Computed values

Within rev-vdW-DF2//r2SCAN+rVV10, the reaction H2S(g) → SH* + H* (dissociative adsorption) at two neighbouring rebonded atoms at a step's foot (bare Si and bare Si) on stepped silicon (001)-(2×1) surface, rebonded SB edge structure, all other surface sites capped by H (cell cross-section 4.73 nm² parallel to the surface) (remark: not checked against measurements) is found to have an adsorption energy before reaction (negative if bound) of -0.75 eV and a reaction energy (from the separated reactants to the product) of -2.82 eV. The reaction SiH3CH3(g) → SiH2CH3* + H* (dissociative adsorption) at the two atoms of one dimer (bare Ge and bare Ge) on unpassivated, adsorbate-free Si(001) surface, 2×1 (cell cross-section 2.36 nm² parallel to the surface) was studied in r2SCAN+rVV10 (remark: not checked against measurements), where its adsorption energy before reaction (negative if bound) equals -0.53 eV and its reaction energy (from the separated reactants to the product) equals -1.72 eV. The reaction H2O(g) → OH* + H* (dissociative adsorption; OH goes to the Ga atom and H to the N atom) at two bonded surface atoms (bare Ga and bare N) on clean GaN (11-20) (cell cross-section 1.14 nm² parallel to the surface) was studied in HSE06-D3(BJ)//r2SCAN+rVV10 (remark: not checked against measurements), where its adsorption energy before reaction (negative if bound) equals -1.51 eV and its reaction energy (from the separated reactants to the product) equals -1.66 eV. The reaction N-AlCl2* + NH3 → N-AlCl(NH2)* + HCl (co-reactant's ligand exchange; following N-H* + AlCl3 → N-AlCl2* + HCl; the grafted Al is bonded to one N and two NH2 of the surface) on β-Si3N4(0001) with 6.0 NH2 and 6.0 NH per nm² (1.50 nm² cell) was studied in RPBE//r2SCAN+rVV10 (remark: not checked against measurements), where its adsorption energy before reaction (negative if bound) equals -0.16 eV, its reaction energy (from the separated reactants to the separated products) equals 1.21 eV, its reaction energy (from the separated reactants to the separated products, at the best site found) equals 0.90 eV, its reaction energy (from the separated reactants to the adsorbed products, before desorption) equals 0.36 eV and its desorption energy of the gaseous product equals 0.86 eV. The etch step CF4(g) → CF3 (on 1 O) + F (on 2 Zn) (CF4 breaking its C-F bond) on bare WZ ZnO (10-10) surface (computational cell spanning 1.34 nm² in the surface plane) was studied in r2SCAN+rVV10 (remark: not checked against measurements), where its adsorption energy before reaction (negative if bound) equals -0.34 eV and its reaction energy (from the separated reactants to the product) equals -1.71 eV. The etch step CHF3(g) → CF2 (near the surface, with no covalent bond to it) + F (on 1 Hf) + H (on 1 O) (CHF3 breaking its C-F bond) on bare monoclinic HfO2(-111) (1.31 nm² cell) was studied in ωB97M-V//r2SCAN+rVV10 (remark: not checked against measurements), where its adsorption energy before reaction (negative if bound) equals -0.76 eV and its reaction energy (from the separated reactants to the product) equals 0.06 eV. Within r2SCAN+rVV10, the reaction O-HfI3* + H2O → O-HfI2(OH)* + HI (co-reactant's ligand exchange; following O-H* + HfI4 → O-HfI3* + HI; the grafted Hf is bonded to one O and one OH of the surface) on α-cristobalite SiO2(101) surface with a single-silanol density of 4.9 nm⁻² (cell cross-section 1.63 nm² parallel to the surface) (remark: not checked against measurements) is found to have an adsorption energy before reaction (negative if bound) of -1.16 eV, a reaction energy (from the separated reactants to the separated products) of 0.06 eV, a reaction energy (from the separated reactants to the adsorbed products, before desorption) of -0.33 eV and a desorption energy of the gaseous product of 0.39 eV. The etch step HBr(g) → Br (on 1 Zn) + H (on 1 S) (HBr splitting its H-Br bond, starting over Zn and S) on bare zinc-blende ZnS(110) (simulation cell with a 1.22 nm² cross-section parallel to the surface) was studied in ωB97M-V//r2SCAN+rVV10 (remark: not checked against measurements), where its adsorption energy before reaction (negative if bound) equals -0.42 eV and its reaction energy (from the separated reactants to the product) equals -0.51 eV. Within RPBE//r2SCAN+rVV10, the etch step NF3(g) → F (on 1 Re) + NF2 (on 1 Re) (NF3 breaking its N-F bond) on (0001)-oriented rhenium with a clean surface (simulation cell with a 1.05 nm² cross-section parallel to the surface) (remark: not checked against measurements) is found to have an adsorption energy before reaction (negative if bound) of 0.24 eV and a reaction energy (from the separated reactants to the product) of -2.22 eV. Within rev-vdW-DF2//r2SCAN+rVV10, the reaction O-Hf(C5H5)(NMe2)2* + H2O → O-Hf(C5H5)(NMe2)(OH)* + HNMe2 (co-reactant's ligand exchange; following O-H* + HfCp(NMe2)3 → O-Hf(C5H5)(NMe2)2* + HNMe2; the grafted Hf is bonded to one O and one OH of the surface) on hydroxylated hexagonal La2O3(0001), with 10.0 OH per nm² (1.20 nm² cell) (remark: not checked against measurements) is found to have an adsorption energy before reaction (negative if bound) of -0.72 eV and a reaction energy (from the separated reactants to the adsorbed products, before desorption) of -0.51 eV. The ligand transfer O* + Hhfac → O-H* + hfac*, which hands hfac to a top Ni atom (originally bonded to 5 O) on clean NiO(100) (simulation cell with a 1.38 nm² cross-section parallel to the surface) was studied in r2SCAN+rVV10 (remark: not checked against measurements), where its adsorption energy before reaction (negative if bound) equals -1.19 eV and its reaction energy (from the separated reactants to the product) equals -2.08 eV. Within rev-vdW-DF2//r2SCAN+rVV10, the etch step CH3F(g) → CH3 (on 3 Ti) + F (on 3 Ti) (CH3F breaking its C-F bond) on (0001)-oriented titanium with a clean surface (simulation cell with a 1.19 nm² cross-section parallel to the surface) (remark: not checked against measurements; its electronic state is in doubt; r2SCAN+rVV10's magnetism here may be an artefact) is found to have an adsorption energy before reaction (negative if bound) of -0.46 eV and a reaction energy (from the separated reactants to the product) of -4.23 eV. The reaction SiMe3(NMe2) → SiMe3* + NMe2* (dissociative adsorption) on bare rutile TiO2(110) (cell cross-section 1.15 nm² parallel to the surface) was studied in rev-vdW-DF2//r2SCAN+rVV10 (remark: not checked against measurements; sensitive to the slab's thickness), where its adsorption energy before reaction (negative if bound) equals -0.92 eV and its reaction energy (from the separated reactants to the product) equals -1.77 eV. The reaction SiH3Cl(g) → SiH3* + Cl* (dissociative adsorption; SiH3 goes to the C atom and Cl to the Si atom) at two bonded surface atoms (bare Si and bare C) on otherwise hydrogen-covered 4H-SiC(11-20) (cell cross-section 1.07 nm² parallel to the surface) was studied in HSE06-D3(BJ)//r2SCAN+rVV10 (remark: not checked against measurements), where its adsorption energy before reaction (negative if bound) equals -0.79 eV and its reaction energy (from the separated reactants to the product) equals -2.98 eV. Within HSE06-D3(BJ)//r2SCAN+rVV10, the reaction Si2H6(g) → Si2H5* + H* (dissociative adsorption) at the two atoms of one dimer (bare Si and bare Si) on clean Si(001)-(2×1) with a subsurface Sn atom under the reaction site (cell cross-section 2.36 nm² parallel to the surface) (remark: not checked against measurements) is found to have an adsorption energy before reaction (negative if bound) of -0.81 eV and a reaction energy (from the separated reactants to the product) of -2.59 eV. Within RPBE//r2SCAN+rVV10, the reaction O-H* + Si(OEt)4 → O-Si(OEt)3* + EtOH (first ligand exchange) on a-InGaZnO4 with 6.9 OH/nm² (cell cross-section 1.16 nm² parallel to the surface) (remark: not checked against measurements; a more strongly bound state lies off this path; one patch of a glass that a learned potential made) is found to have an adsorption energy before reaction (negative if bound) of 0.28 eV.